Computed values

Calculations on the reaction [C4H7O2]* + Ru(EtCp)2 → EtCp* + [C4H7O2]Ru(EtCp) (Ru(EtCp)2 = bis(ethylcyclopentadienyl)ruthenium) at a full inhibitor layer of butanoic acid (bound by nPrCOOH + OH* → C4H7O2* + H2O; 3.4 per nm²) on amorphous SiO₂ with 4.1×10¹⁴ OH/cm² (10 Pa gas pressure, 1.45 nm² cell) with transition-state theory on ωB97M-V//r2SCAN+rVV10 (remark: not checked against measurements; a higher saddle may lie on the way; from a constrained structure, not a true saddle; one patch of a glass that a learned potential made; the by-product is still bonded; the separated products may be too high; the slab has a lower form; with estimated vibrations) yield a lg(r_net / s⁻¹) per site, competing pathways excluded, T = 150 °C of -43.4, a lg(r_net / s⁻¹) per site, competing pathways excluded, T = 250 °C of -35.7 and a lg(r_net / s⁻¹) per site, competing pathways excluded, T = 350 °C of -30.5.